Simulation summary

When In at the Σ13 (510)[001] symmetric tilt grain boundary in bcc Mo (solute on the Mo site 1.6 Å away from the interface plane, boundary area of 0.76 nm² per solute atom) is calculated with r²SCAN (remark: this method missed its lab check), the energy of the segregated solute minus that of the solute on a substitutional site in bulk Mo is -0.33 eV.